compound, space group, case, method, calculated largest E_g near the Fermi energy [eV], calculated energy of the lowest unoccupied state relative to the highest occupied state [eV]
Sb₂SeTe₂, -, "neutral Sb vacancy (V_Sb) (next to 3 Se and 3 Te) in a sheet, 35-atom host supercell", GGA-PBE, 0.877, 0.000
HCdOCl, P63mc, "neutral Cd interstitial, 32-atom cell", RPBE, 1.253, 0.946